Calculated properties

r2SCAN+rVV10 gives the reaction O-Ge(OMe)3* + Se(SiMe3)2 → O-Ge(OMe)2(Se(SiMe3))* + SiMe3(OMe) (ligand swap with a co-reactant; following O-H* + Ge(OMe)4 → O-Ge(OMe)3* + MeOH; the grafted Ge is bonded to one O of the surface) on α-cristobalite SiO2(101) with 4.9 single silanols per nm² (1.63 nm² cell) a length of the new Ge-Se bond in the product of 2.30 Å.